We ran transition-state theory on r²SCAN+rVV10 on the reaction Ga-O + H2 → Ga-H + H-O of one molecule with one Ga-O bond in amorphous InGaZnO$_4$ network (at one 1.86 Å bond picked as typical, with the attacked Ga bonded to 4 O, and the leaving O to 2 Ga, 1 Zn and 1 In at angles of 83°, 98° and 116° to the bond) (remark: not checked against measurements; a learned potential made the glass; other bonds change too; the search is unsure in glasses with a metal; reducing the cations instead may be far more favourable; the attacked bond doesn't fully break; no tunnelling or back reaction) and found that its base-10 logarithm of the unimolecular rate constant in s⁻¹ for reaction of the pre-reactive complex at 400 °C is 4.8, its log10 of the reaction rate per bond in s⁻¹ at 400 °C, in equilibrium with the gas at 1 bar is -9.6, its base-10 logarithm of the unimolecular rate constant in s⁻¹ for reaction of the pre-reactive complex at 900 °C is 8.3 and its log10 of the reaction rate per bond in s⁻¹ at 900 °C, in equilibrium with the gas at 1 bar is -2.7. When gaseous SeI4 (name: selenium tetraiodide) is calculated with ωB97M-V//ωB97X-D3(BJ), the I(5p) character of the hole left by vertical ionisation is 91 %, the Se(4s) character of the hole left by vertical ionisation is 6 % and the rms radius of the orbital vacated by ionization without geometry relaxation is 3.0 Å. We ran DFT (PBEsol) on magnesium replacing boron (Mg$_{B}$) in cubic BAs (in the q = -1 charge state) and found that its on-site IFC of Mg (isotropic) is 13.5 eV/Å². We ran r²SCAN-D4//ωB97X-D3(BJ) on dissociative attachment (e + BrCl → Br + Cl⁻, gas phase) (remark: not checked against measurements) and found that its thermochemical threshold at 0 K is -1.33 eV. We ran rev-vdW-DF2//r²SCAN+rVV10 on the reaction MoCl5 → MoCl4* + Cl* on amorphous MoO3 with 4.1 OH per nm² (a model of molybdenum's native oxide) (1.46 nm² cell) (remark: not checked against measurements; one patch of a glass that a learned potential made) and found that its E(adsorbed products) − E(separated reactants), with the surface annealed is -0.98 eV. We ran DFT (r2SCAN) on an O atom (bonded to 1 In, 1 Ga and 1 Zn; 3.32 Å from the defect) at interstitial H (charge -1; as H on metal; nearest metals Ga at 1.6 Å, Zn at 2.6 Å, Zn at 2.9 Å, Zn at 3.0 Å and Zn at 3.0 Å) in amorphous In-Ga-Zn oxide (In:Ga:Zn = 1:1:4) (remark: not checked against measurements; a learned potential made the glass; usually not the lowest form at this charge; without the cell's charged background, about 0.2 eV higher per unit of positive charge; with the core hole its sign may differ) and found that its ΔE$_B$(O 1s, initial state) with respect to the pristine-film O average is -0.16 eV and its defect-induced initial-state shift in the O 1s binding energy of the same atom is 0.05 eV. We ran ωB97M-V//ωB97X-D3(BJ) on the gas-phase dissociation IrMe(CO)2⁺ → Ir(CO)2 + CH3⁺ (remark: not checked against measurements) and found that its dissociation energy (T = 0 K) is 4.09 eV. We ran r²SCAN+rVV10 on the etch step (*Si)(*SiF)2SiF + HF(g) → (*Si)(*SiF)SiF2 + *SiHF (HF breaking the Si-Si chain bond) on F/Si(110) at a coverage of one F on every top-layer Si atom (in-plane cell area of 1.25 nm²) (remark: its k-points omit Γ, so the gap may be too wide) and found that its highest occupied orbital energy of the initial slab on the absolute vacuum scale is -7.01 eV and its vacuum-aligned LUMO level of the starting slab is -5.02 eV. We ran ωB97M-V/SMD//B3LYP-D4 on the aqueous cleavage of the W-O bond of WO2(OH)-OWO2OH (a cluster model of WO3) by water (3 further explicit waters, in pure water, hydrolysis) (remark: this method missed its lab check; the metal has fewer neighbors than in many solids, so may react far more easily than its film; the metal may hold too few waters; ωB97M-V's barriers on metals are below measured ones; forms with a further bridge, which can be much lower, were left out) and found that its electronic part (gas phase) of the Gibbs activation barrier at 25 °C is 8.5 kJ/mol, its solvation contribution to the Gibbs free energy of activation (implicit solvent, 25 °C) is 47.3 kJ/mol, its zero-point energy contribution to the Gibbs free energy of activation at 25 °C is -5.9 kJ/mol, its thermal enthalpy component of the free energy barrier at 25 °C is -3.9 kJ/mol and its −TΔS contribution to ΔG‡ at 25 °C is 6.1 kJ/mol. When MoO2Cl2 adsorbed on a full inhibitor layer of HCOOH (bound by HCOOH + NH2* → CHO2* + NH3; 4.3 per nm²) on amorphous Si$_3$N$_4$ surface with 4.3 NH$_2$ nm⁻² and 4.3 NH nm⁻² (supercell area of 1.16 nm²) is calculated with transition-state theory on optB88-vdW//r²SCAN+rVV10 (remark: not checked against measurements; one patch of a glass that a learned potential made; the slab has a lower form; with estimated vibrations), the Arrhenius E$_a$ for molecular desorption at 400 °C is 0.81 eV, the 250 °C rate constant for desorption as the intact molecule, as log10(k/s⁻¹) is 9.5, the 400 °C rate constant for desorption as the intact molecule, as log10(k/s⁻¹) is 11.3 and the 550 °C rate constant for desorption as the intact molecule, as log10(k/s⁻¹) is 12.3. When Ge on Ti's site in TiSi2 (Cmcm) is calculated with r²SCAN + defect scattering theory (remark: not checked against measurements), the orientationally averaged specific residual resistivity (dilute limit) is 54.8 μΩ cm per at.%, the a-axis residual resistivity per atomic percent in the dilute limit is 40.0 μΩ cm per at.%, the specific residual resistivity along the b axis (dilute limit) is 95.6 μΩ cm per at.% and the residual resistivity increase per at.% of defects along [001], dilute limit is 28.7 μΩ cm per at.%. When an isolated neutral Na–Au atom pair (lowest electronic state found, head-on collision, vs. center-of-mass energy) is calculated with scalar-relativistic Hartree-Fock (remark: not checked against measurements), the minimum internuclear distance at a collision energy of 1 eV is 1.990 Å, the minimum internuclear distance at a collision energy of 3 eV is 1.821 Å, the minimum internuclear distance at a collision energy of 10 eV is 1.564 Å, the minimum internuclear distance at a collision energy of 30 eV is 1.300 Å, the minimum internuclear distance at a collision energy of 100 eV is 1.017 Å and the minimum internuclear distance at a collision energy of 300 eV is 0.772 Å. When a defect pair of carbon replacing oxygen and tin replacing hafnium (C$_{O}$–Sn$_{Hf}$) in baddeleyite-type HfO$_2$ (charge +2, at a 3-fold site of O, C1 symmetry, local vibrational mode: the 2nd highest of 3) is calculated with RPBE at r²SCAN's lattice (remark: its lab check passed, but had no case like this), the harmonic frequency is 917 cm⁻¹. When the reaction [C7H17NO2Si]H* + MoO2Cl2 → [C7H17NO2Si]MoO2Cl* + HCl at a full inhibitor layer of (3-aminopropyl)triethoxysilane (bound by APTES + H* → SiC7H18NO2* + C2H6O; 1.4 per nm²), less one molecule per cell, on amorphous SiO2 with 4.1 OH per nm² (1.45 nm² cell) is calculated with HSE06-D3(BJ)//r²SCAN+rVV10 (remark: not checked against measurements; one patch of a glass that a learned potential made; the slab has a lower form), the E$_{TS}$ − E(separated reactants) is 0.12 eV, the transition-state energy relative to the adsorbed state is 1.35 eV, the energy change of reaction from isolated reactants to adsorbed products is -0.07 eV and the E(separated products) − E(separated reactants) is 0.24 eV. When gaseous IrCp(C2H4)(CO) (name: carbonyl(cyclopentadienyl)(ethylene)iridium) is calculated with ωB97M-V//ωB97X-D3(BJ) (remark: the ion is at best metastable), the C(2p) character of the attached electron's orbital at the anion's equilibrium geometry is 44 %, the Ir(5d) character of the attached electron's orbital at the anion's equilibrium geometry is 23 %, the O(2p) character of the attached electron's orbital at the anion's equilibrium geometry is 16 %, the C(2s) character of the attached electron's orbital at the anion's equilibrium geometry is 9 %, the proportion of the additional electron's orbital in the relaxed negative ion not described by the free atoms' occupied shells is 8 % and the rms radius of the added electron's orbital at the anion equilibrium geometry is 2.2 Å. We ran DFT (PBEsol) on D024 HfPd$_3$ (P6$_3$/mmc, no. 194) (structure optimized with r2SCAN) and found that its specific Sharvin conductance, (0001) plane is 0.247 ×10¹⁵ S/m², its specific Sharvin conductance, (10$\bar{1}$0) plane is 0.172 ×10¹⁵ S/m², its specific Sharvin conductance, (11$\bar{2}$0) plane is 0.169 ×10¹⁵ S/m² and its specific Sharvin conductance, (10$\bar{1}$1) plane is 0.183 ×10¹⁵ S/m².